Calculated properties

Within DFT-PBEsol, the Nb_Si defect in orthorhombic TiSi2 (titanium disilicide) (space group Fddd) (with a the shortest axis and c the longest) (remark: not checked against measurements) is found to have a formation energy relative to the most stable Nb site in the extreme Ti-rich limit, where a native defect has zero formation energy of 0.65 eV, a formation energy relative to the most stable Nb site in the extreme Si-rich limit, where a native defect has zero formation energy of 5.94 eV and a relative formation energy of Nb (most stable site = 0) at chemical potentials midway between the two limits of 3.30 eV.
Within DFT (r2SCAN), the Nb_Sc defect in cubic Al3Sc (scandium trialuminide) (space group Pm-3m) (remark: not checked against measurements) is found to have a formation energy relative to the most stable Nb site in the extreme Al-rich limit, where a native defect has zero formation energy of 0.00 eV, a formation energy relative to the most stable Nb site in the extreme Sc-rich limit, where a native defect has zero formation energy of 0.54 eV and a relative formation energy of Nb (most stable site = 0) at chemical potentials midway between the two limits of 0.00 eV.
Nb on Si's site in MoSi2 (space group I4/mmm) was studied in DFT (r2SCAN) (remark: not checked against measurements), where its formation energy relative to the most stable Nb site in the extreme Mo-rich limit, where a native defect has zero formation energy equals 0.00 eV, its formation energy relative to the most stable Nb site in the extreme Si-rich limit, where a native defect has zero formation energy equals 7.59 eV and its relative formation energy of Nb (most stable site = 0) at chemical potentials midway between the two limits equals 3.16 eV.
The Nb_Si defect in cubic CoSi2 (cobalt disilicide) (space group Fm-3m) was studied in RPBE (remark: not checked against measurements), where its formation energy relative to the most stable Nb site in the extreme Co-rich limit, where a native defect has zero formation energy equals 0.02 eV, its formation energy relative to the most stable Nb site in the extreme Si-rich limit, where a native defect has zero formation energy equals 0.48 eV and its relative formation energy of Nb (most stable site = 0) at chemical potentials midway between the two limits equals 0.25 eV.
The Nb_Co defect in cubic CoSi (cobalt monosilicide) (space group P213) was studied in RPBE (remark: not checked against measurements; it's magnetic in only some functionals), where its formation energy relative to the most stable Nb site in the extreme Co-rich limit, where a native defect has zero formation energy equals 2.88 eV, its formation energy relative to the most stable Nb site in the extreme Si-rich limit, where a native defect has zero formation energy equals 0.00 eV and its relative formation energy of Nb (most stable site = 0) at chemical potentials midway between the two limits equals 1.16 eV.
The Nb_Ni defect in orthorhombic NiSi (nickel monosilicide) (space group Pnma) was studied in RPBE (remark: not checked against measurements), where its formation energy relative to the most stable Nb site in the extreme Ni-rich limit, where a native defect has zero formation energy equals 1.03 eV, its formation energy relative to the most stable Nb site in the extreme Si-rich limit, where a native defect has zero formation energy equals 0.00 eV and its relative formation energy of Nb (most stable site = 0) at chemical potentials midway between the two limits equals 0.00 eV.